DFT results

K2PuCl6(110) (C2/m) (11.7 Å film) was studied in PBEsol (remark: doubtful: the cells may differ in a second way, such as a distortion that only some of them made, so their differences needn't come from the stated change), where its surface energy equals 0.03 J m-2.
Ni4Au2CuAg2 (C2/m) was studied in HSE06 (remark: doubtful: it includes the strain energy of another functional's geometry), where its mixing energy relative to Ni4Au2Ag3 and Ni4Au2Cu3 in the C2/m structure equals 7.059 meV per atom.
Within HSE06, the (010) surface of GeS2 (Fdd2) (15.0 Å film) is found to have an average nearest-neighbour interatomic distance of 2.227 Å, a distance between the top and bottom atomic planes of the slab of 13.71 Å and a minimum atomic pair distance r_min of 2.203 Å.
Rb2Co2NiS4 (Fmmm) was studied in HSE06 (remark: doubtful), where its direction-averaged hole mass mh (harmonic mean) equals 2.993 m_e.
SrRh2As2(100) (P2_1/c) (8.4 Å film) was studied in OFR2 (remark: doubtful: it includes the strain energy of another functional's geometry), where its surface energy equals 0.89 J m-2.
Mn2FeNiGe2 (Amm2) was studied in r2SCAN (remark: doubtful), where its mixing energy relative to MnFeGe and MnNiGe in the P63/mmc structure equals 17.08 meV per atom.
AgBS2 (R3c) was studied in mBEEF (remark: doubtful: it includes the strain energy of another functional's geometry), where its formation enthalpy equals -0.39 eV atom⁻¹.
Ti2V4Pd3 (Fmm2) was studied in r2SCAN, where its average volume per atom equals 14.6 Å^3/atom.
Within SOGGA, the point defect Rh_{Nb} in Cr3Si-type Nb3Al (1 in 24) (remark: doubtful: it includes the strain energy of another functional's geometry) is found to have an energy of substitution of -1.25 eV.
Within PBEsol, TiNb4Mo5 (P4/mmm) is found to have an average volume per atom of 16.1 Å^3/atom.
The point defect W_{Mo} (q = 0) in Zr2WMoC4 (P2/m) (32-atom cell) was studied in SOGGA, where its electronic density of states near the Fermi level (within about 0.4 eV) equals 0.308 states/eV per atom.
Ti4FeNi(101) (P4/mmm) (11.3 Å film) was studied in HSE06, where its calculated energy gap equals 0.00 eV.
Y2Co4Si3P (P4mm) was studied in r2SCAN, where its electronic density of states near the Fermi level (within about 0.4 eV) equals 0.524 states/eV per atom and its maximum spin magnetic moment on a single atom equals 0.678 Bohr magnetons.
Within PET-OMat-S (machine-learned potential), Na2Li2CaBi2(11-20) (R-3m) (7.4 Å film) is found to have a surface energy of 0.41 J m-2.
Pt2Ni3Al5 (P2/m) was studied in PET-OMAD-S (machine-learned potential), where its average volume per atom equals 12.8 Å^3/atom.
CSiGe2 (Pmn2_1) was studied in HSE12s, where its electronic density of states near the Fermi level (within about 0.4 eV) equals 0.023 states/eV per atom.